Simulation summary

Compound, Space group, Case, Functional, Remark, Result
2H-aluminium nitride, -, "interstitial nickel atom (Ni_i), defect conc. 1E20/cm³, charge 0", HSE06 (partly with r2SCAN force constants) + T-matrix and Boltzmann transport, the same calculation in r2SCAN missed its lab check, average phonon-defect scattering rate at 2 THz due to force-constant changes only 0.11 ns⁻¹; average phonon-defect scattering rate at 3 THz due to force-constant changes only 0.67 ns⁻¹; average phonon-defect scattering rate at 4 THz due to force-constant changes only 2.6 ns⁻¹; average phonon-defect scattering rate at 6 THz due to force-constant changes only 21 ns⁻¹; average phonon-defect scattering rate at 8 THz due to force-constant changes only 93 ns⁻¹; average phonon-defect scattering rate at 12 THz due to force-constant changes only 160 ns⁻¹
zincblende aluminum monophosphide, -, "zirconium replacing aluminum (Zr_Al), q = +1, n_def = 1 × 10²⁰ cm⁻³, no scattering by free carriers", HSE06 (partly with r2SCAN force constants) + T-matrix and Boltzmann transport, "the same calculation in r2SCAN missed its lab check on dopants that give free carriers; the defect's scattering is probably a little low; from a small supercell, whose images affect the defect strongly", average phonon-defect scattering rate at 1 THz due to force-constant changes only 0.25 ns⁻¹; average phonon-defect scattering rate at 1.5 THz due to force-constant changes only 1.4 ns⁻¹; average phonon-defect scattering rate at 2 THz due to force-constant changes only 5.6 ns⁻¹; average phonon-defect scattering rate at 3 THz due to force-constant changes only 74 ns⁻¹; average phonon-defect scattering rate at 4 THz due to force-constant changes only 99 ns⁻¹; average phonon-defect scattering rate at 6 THz due to force-constant changes only 48 ns⁻¹
β-carborundum, -, "ruthenium replacing carbon (Ru_C), defect conc. 1E20/cm³, charge 0", HSE06 (partly with r2SCAN force constants) + T-matrix and Boltzmann transport, "the same calculation in r2SCAN missed its lab check; from a small supercell, whose images affect the defect strongly", average phonon-defect scattering rate at 2 THz due to force-constant changes only 0.18 ns⁻¹; average phonon-defect scattering rate at 3 THz due to force-constant changes only 1.0 ns⁻¹; average phonon-defect scattering rate at 4 THz due to force-constant changes only 4.7 ns⁻¹; average phonon-defect scattering rate at 6 THz due to force-constant changes only 100 ns⁻¹; average phonon-defect scattering rate at 8 THz due to force-constant changes only 140 ns⁻¹; average phonon-defect scattering rate at 12 THz due to force-constant changes only 110 ns⁻¹
rhombohedral IGZO, #160, "sodium replacing zinc (Na_Zn), ordered model, q = -1, n_def = 1×10²⁰ cm⁻³, without phonon-carrier scattering", HSE06 (partly with r2SCAN force constants) + T-matrix and Boltzmann transport, "the same calculation in r2SCAN missed its lab check on dopants that give free carriers; the defect's scattering is probably a little low; the change in the bonds probably reaches beyond the atoms calculated; the real, disordered material conducts heat much less well", average phonon-defect scattering rate at 0.5 THz due to force-constant changes only 0.011 ns⁻¹; average phonon-defect scattering rate at 1 THz due to force-constant changes only 0.16 ns⁻¹; average phonon-defect scattering rate at 1.5 THz due to force-constant changes only 1.0 ns⁻¹; average phonon-defect scattering rate at 2 THz due to force-constant changes only 3.4 ns⁻¹; average phonon-defect scattering rate at 3 THz due to force-constant changes only 38 ns⁻¹; average phonon-defect scattering rate at 4 THz due to force-constant changes only 31 ns⁻¹
wurtzite gallium mononitride, -, "strontium replacing gallium (Sr_Ga), q = -1, n_def = 1 × 10²⁰ cm⁻³, no scattering by free carriers", HSE06 (partly with r2SCAN force constants) + T-matrix and Boltzmann transport, "the same calculation in r2SCAN missed its lab check on dopants that give free carriers; the defect's scattering is probably a little low; from a small supercell, whose images affect the defect strongly", average phonon-defect scattering rate at 1 THz due to force-constant changes only 0.28 ns⁻¹; average phonon-defect scattering rate at 1.5 THz due to force-constant changes only 1.7 ns⁻¹; average phonon-defect scattering rate at 2 THz due to force-constant changes only 7.9 ns⁻¹; average phonon-defect scattering rate at 3 THz due to force-constant changes only 200 ns⁻¹; average phonon-defect scattering rate at 4 THz due to force-constant changes only 81 ns⁻¹; average phonon-defect scattering rate at 6 THz due to force-constant changes only 40 ns⁻¹
periclase (magnesium monoxide), -, "interstitial hydrogen atom (H_i), q = +1, n_def = 1 × 10²⁰ cm⁻³, no scattering by free carriers", PBEsol (partly with r2SCAN force constants) + T-matrix and Boltzmann transport, the same calculation in r2SCAN missed its lab check on dopants that give free carriers; the defect's scattering is probably a little low, average phonon-defect scattering rate at 2 THz due to force-constant changes only 1.6 ns⁻¹; average phonon-defect scattering rate at 3 THz due to force-constant changes only 9.7 ns⁻¹; average phonon-defect scattering rate at 4 THz due to force-constant changes only 38 ns⁻¹; average phonon-defect scattering rate at 6 THz due to force-constant changes only 120 ns⁻¹; average phonon-defect scattering rate at 8 THz due to force-constant changes only 85 ns⁻¹; average phonon-defect scattering rate at 12 THz due to force-constant changes only 130 ns⁻¹
corundum (aluminum(III) oxide), -, "nitrogen replacing oxygen (N_O), 1×10²⁰ cm⁻³ defects in the +5 charge state, N displaced on relaxation into an interstitial–vacancy-like pair, without phonon–carrier scattering", PBEsol (partly with r2SCAN force constants) + T-matrix and Boltzmann transport, the same calculation in r2SCAN missed its lab check on dopants that give free carriers; the defect's scattering is probably a little low, average phonon-defect scattering rate at 2 THz due to force-constant changes only 4.1 ns⁻¹; average phonon-defect scattering rate at 3 THz due to force-constant changes only 23 ns⁻¹; average phonon-defect scattering rate at 4 THz due to force-constant changes only 130 ns⁻¹; average phonon-defect scattering rate at 6 THz due to force-constant changes only 370 ns⁻¹; average phonon-defect scattering rate at 8 THz due to force-constant changes only 340 ns⁻¹; average phonon-defect scattering rate at 12 THz due to force-constant changes only 330 ns⁻¹
cubic carbon, #227, "substitutional zinc dopant (Zn_C), q = +1, S = 3/2, without phonon–carrier scattering, n_def = 1×10²⁰ cm⁻³", PBEsol (partly with r2SCAN force constants) + T-matrix and Boltzmann transport, "the same calculation in r2SCAN missed its lab check on dopants that give free carriers; leaves out scattering by the defect's spin or reorientation; from a small supercell, whose images affect the defect strongly", average phonon-defect scattering rate at 4 THz due to force-constant changes only 0.27 ns⁻¹; average phonon-defect scattering rate at 6 THz due to force-constant changes only 1.5 ns⁻¹; average phonon-defect scattering rate at 8 THz due to force-constant changes only 5.6 ns⁻¹; average phonon-defect scattering rate at 12 THz due to force-constant changes only 110 ns⁻¹; average phonon-defect scattering rate at 16 THz due to force-constant changes only 140 ns⁻¹; average phonon-defect scattering rate at 24 THz due to force-constant changes only 86 ns⁻¹
cassiterite (tin(IV) oxide), -, "yttrium replacing tin (Y_Sn), q = -1, n_def = 1 × 10²⁰ cm⁻³, no scattering by free carriers", r2SCAN + T-matrix and Boltzmann transport, this method missed its lab check on dopants that give free carriers; the defect's scattering is probably a little low, average phonon-defect scattering rate at 1.5 THz due to force-constant changes only 0.73 ns⁻¹; average phonon-defect scattering rate at 2 THz due to force-constant changes only 20 ns⁻¹; average phonon-defect scattering rate at 3 THz due to force-constant changes only 37 ns⁻¹; average phonon-defect scattering rate at 4 THz due to force-constant changes only 36 ns⁻¹; average phonon-defect scattering rate at 6 THz due to force-constant changes only 53 ns⁻¹; average phonon-defect scattering rate at 8 THz due to force-constant changes only 59 ns⁻¹
elemental silicon-I, -, "interstitial iron atom (Fe_i), 1×10^20 uncharged defects per cm³, each with 2 unpaired electrons", HSE06 (partly with r2SCAN force constants) + T-matrix and Boltzmann transport, "the same calculation in r2SCAN missed its lab check; leaves out scattering by the defect's spin or reorientation; from a small supercell, whose images affect the defect strongly", average phonon-defect scattering rate at 1 THz due to force-constant changes only 0.0020 ns⁻¹; average phonon-defect scattering rate at 1.5 THz due to force-constant changes only 0.014 ns⁻¹; average phonon-defect scattering rate at 2 THz due to force-constant changes only 0.070 ns⁻¹; average phonon-defect scattering rate at 3 THz due to force-constant changes only 1.6 ns⁻¹; average phonon-defect scattering rate at 4 THz due to force-constant changes only 19 ns⁻¹; average phonon-defect scattering rate at 6 THz due to force-constant changes only 38 ns⁻¹
zinc-blende BP, F-43m, "W on B's site, charge +1, 2 unpaired electrons, no free-carrier scattering, 1e20 defects/cm³", r2SCAN + T-matrix and Boltzmann transport, this method missed its lab check on dopants that give free carriers; leaves out scattering by the defect's spin or reorientation, average phonon-defect scattering rate at 1.5 THz due to force-constant changes only 0.14 ns⁻¹; average phonon-defect scattering rate at 2 THz due to force-constant changes only 0.45 ns⁻¹; average phonon-defect scattering rate at 3 THz due to force-constant changes only 2.6 ns⁻¹; average phonon-defect scattering rate at 4 THz due to force-constant changes only 9.9 ns⁻¹; average phonon-defect scattering rate at 6 THz due to force-constant changes only 220 ns⁻¹; average phonon-defect scattering rate at 8 THz due to force-constant changes only 190 ns⁻¹
beta-Ga2O3, C2/m, "Na on Ga's site, octahedral Ga site, charge -2, no free-carrier scattering, 1e20 defects/cm³", r2SCAN + T-matrix and Boltzmann transport, this method missed its lab check on dopants that give free carriers; the defect's scattering is probably a little low, average phonon-defect scattering rate at 1.5 THz due to force-constant changes only 1.5 ns⁻¹; average phonon-defect scattering rate at 2 THz due to force-constant changes only 6.2 ns⁻¹; average phonon-defect scattering rate at 3 THz due to force-constant changes only 48 ns⁻¹; average phonon-defect scattering rate at 4 THz due to force-constant changes only 75 ns⁻¹; average phonon-defect scattering rate at 6 THz due to force-constant changes only 80 ns⁻¹
bromellite (beryllium monoxide), -, "chromium replacing beryllium (Cr_Be), q = -1, S = 5/2, without phonon–carrier scattering, n_def = 1×10²⁰ cm⁻³", PBEsol (partly with r2SCAN force constants) + T-matrix and Boltzmann transport, the same calculation in r2SCAN missed its lab check on dopants that give free carriers; the defect's scattering is probably a little low; leaves out scattering by the defect's spin or reorientation, average phonon-defect scattering rate at 3 THz due to force-constant changes only 1.1 ns⁻¹; average phonon-defect scattering rate at 4 THz due to force-constant changes only 4.2 ns⁻¹; average phonon-defect scattering rate at 6 THz due to force-constant changes only 97 ns⁻¹; average phonon-defect scattering rate at 8 THz due to force-constant changes only 150 ns⁻¹; average phonon-defect scattering rate at 12 THz due to force-constant changes only 130 ns⁻¹; average phonon-defect scattering rate at 16 THz due to force-constant changes only 140 ns⁻¹
cubic gallium monophosphide, -, "tin replacing gallium (Sn_Ga), q = +1, n_def = 1 × 10²⁰ cm⁻³, no scattering by free carriers", HSE06 (partly with r2SCAN force constants) + T-matrix and Boltzmann transport, the same calculation in r2SCAN missed its lab check on dopants that give free carriers; the defect's scattering is probably a little low, average phonon-defect scattering rate at 0.5 THz due to force-constant changes only 0.00044 ns⁻¹; average phonon-defect scattering rate at 1 THz due to force-constant changes only 0.0092 ns⁻¹; average phonon-defect scattering rate at 1.5 THz due to force-constant changes only 0.063 ns⁻¹; average phonon-defect scattering rate at 2 THz due to force-constant changes only 0.29 ns⁻¹; average phonon-defect scattering rate at 3 THz due to force-constant changes only 6.7 ns⁻¹
zincblende gallium monoarsenide, -, "nickel replacing gallium (Ni_Ga), q = -1, S = 2/2, without phonon–carrier scattering, n_def = 1×10²⁰ cm⁻³", r2SCAN + T-matrix and Boltzmann transport, this method missed its lab check on dopants that give free carriers; the defect's scattering is probably a little low; leaves out scattering by the defect's spin or reorientation, average phonon-defect scattering rate at 0.5 THz due to force-constant changes only 0.26 ns⁻¹; average phonon-defect scattering rate at 1 THz due to force-constant changes only 11 ns⁻¹; average phonon-defect scattering rate at 1.5 THz due to force-constant changes only 170 ns⁻¹; average phonon-defect scattering rate at 2 THz due to force-constant changes only 43 ns⁻¹; average phonon-defect scattering rate at 3 THz due to force-constant changes only 30 ns⁻¹; average phonon-defect scattering rate at 4 THz due to force-constant changes only 7.6 ns⁻¹
zincblende Ge0.5Si0.5, #216, "niobium replacing germanium (Nb_Ge), chemically ordered cell, 1E20 defects/cc, each of charge +1, Nb relaxes away from the substitutional site, carrier scattering of phonons omitted", r2SCAN + T-matrix and Boltzmann transport, "this method missed its lab check on dopants that give free carriers; the real, disordered material conducts heat much less well", average phonon-defect scattering rate at 0.5 THz due to force-constant changes only 0.034 ns⁻¹; average phonon-defect scattering rate at 1 THz due to force-constant changes only 0.59 ns⁻¹; average phonon-defect scattering rate at 1.5 THz due to force-constant changes only 3.8 ns⁻¹; average phonon-defect scattering rate at 2 THz due to force-constant changes only 21 ns⁻¹; average phonon-defect scattering rate at 3 THz due to force-constant changes only 75 ns⁻¹; average phonon-defect scattering rate at 4 THz due to force-constant changes only 62 ns⁻¹
cubic indium monophosphide, #216, "gadolinium replacing indium (Gd_In), defect conc. 1E20/cm³, charge 0", r2SCAN + T-matrix and Boltzmann transport, this method missed its lab check, average phonon-defect scattering rate at 0.5 THz due to force-constant changes only 0.12 ns⁻¹; average phonon-defect scattering rate at 1 THz due to force-constant changes only 3.3 ns⁻¹; average phonon-defect scattering rate at 1.5 THz due to force-constant changes only 51 ns⁻¹; average phonon-defect scattering rate at 2 THz due to force-constant changes only 43 ns⁻¹; average phonon-defect scattering rate at 3 THz due to force-constant changes only 14 ns⁻¹
cubic boron nitride, -, "carbon replacing boron (C_B), 1E20 defects/cm3 of charge -1, C relaxes away from the ideal site, phonon scattering by carriers not included", HSE06 (partly with r2SCAN force constants) + T-matrix and Boltzmann transport, the same calculation in r2SCAN missed its lab check on dopants that give free carriers; the defect's scattering is probably a little low, average phonon-defect scattering rate at 3 THz due to force-constant changes only 0.12 ns⁻¹; average phonon-defect scattering rate at 4 THz due to force-constant changes only 0.42 ns⁻¹; average phonon-defect scattering rate at 6 THz due to force-constant changes only 2.6 ns⁻¹; average phonon-defect scattering rate at 8 THz due to force-constant changes only 13 ns⁻¹; average phonon-defect scattering rate at 12 THz due to force-constant changes only 100 ns⁻¹; average phonon-defect scattering rate at 16 THz due to force-constant changes only 100 ns⁻¹
zincblende gallium(III) antimonide, -, "germanium replacing antimony (Ge_Sb), q = -1, n_def = 1 × 10²⁰ cm⁻³, no scattering by free carriers", r2SCAN + T-matrix and Boltzmann transport, this method missed its lab check on dopants that give free carriers; the defect's scattering is probably a little low, average phonon-defect scattering rate at 0.5 THz due to force-constant changes only 0.0012 ns⁻¹; average phonon-defect scattering rate at 1 THz due to force-constant changes only 0.061 ns⁻¹; average phonon-defect scattering rate at 1.5 THz due to force-constant changes only 2.6 ns⁻¹; average phonon-defect scattering rate at 2 THz due to force-constant changes only 5.1 ns⁻¹; average phonon-defect scattering rate at 3 THz due to force-constant changes only 0.38 ns⁻¹